formula, symmetry, system, functional, remark, result
HfZr2Pt3In3, Amm2, -, PET-OMAD-S (machine-learned potential), -, polycrystalline shear modulus in the Voigt-Reuss-Hill approximation 56.67 GPa; E_Hill 150.8 GPa; Voigt-Reuss-Hill Poisson ratio ν_VRH 0.330; longitudinal sound velocity vl (polycrystalline) 4.224 km s⁻¹; transverse elastic wave velocity in the polycrystal 2.128 km s⁻¹; Debye temperature ΘD from the average sound velocity 266.1 K
Ca2Mg4TeS5, C2/m, -, DFT (PBEsol), -, hole effective mass (harmonic mean over directions) 0.400 m_0; polycrystalline shear modulus in the Voigt-Reuss-Hill approximation 41.74 GPa; E_Hill 103.2 GPa; largest normal-mode wavenumber at the simulation cell's Brillouin-zone center 355.4 cm^-1; mixing energy relative to CaMg₂S₃ and CaMg₂Te₃ in the P3̄m1 structure 34.87 meV/atom; Voigt-Reuss-Hill Poisson ratio ν_VRH 0.236
Zr₃Sc, Pmm2, cell parameters taken from YZr₃, DFT (r2SCAN), -, average nearest-neighbor distance ⟨dNN⟩ 3.240 Å; mean distance between the scandium site and the 12 closest atoms 3.302 Å
VTi₃C₂, R3̄m, cell parameters taken from Ti₃TaC₂, hybrid DFT (HSE06), -, density of electronic states g(E) within roughly 0.4 eV on either side of the Fermi level 0.509 states/eV per atom
SnPd₇, Fm3̄m, -, DFT (PBEsol), -, density of electronic states g(E) within roughly 0.2 eV on either side of the Fermi level 1.214 states/eV per atom; polycrystalline shear modulus in the Voigt-Reuss-Hill approximation 50.52 GPa; E_Hill 139.3 GPa; elastic stiffness c11 227.0 GPa; elastic stiffness c12 174.2 GPa; elastic stiffness c44 77.85 GPa
SnCe₃O₈, Pm3̄m, -, optPBE-vdW, -, V/N 13 Å³ per atom
OsCeNaH₆, F4̄3m, pressure: 8 GPa, DFT (PBEsol), -, theoretical bandgap 0.0 eV
SrTiN2, P4/nmm, -, DFT (r2SCAN), -, formation enthalpy -1.6 eV per atom
ZrHf₄S₉Te, P3m1, -, PET-OMat-S (machine-learned potential), doubtful: it includes the strain energy of another functional's geometry, formation enthalpy -1.5 eV per atom
NbScP₂, R3̄m, cell parameters taken from ScZrP₂, DFT (r2SCAN), without LO-TO splitting, ω_max(Γ) 343 cm^-1
TlAgGeCl₆, P312, -, hybrid DFT (HSE06), -, formation enthalpy -0.8 eV per atom
BiInBa₂O₆, R3̄, -, TM, -, V/N 15 Å³ per atom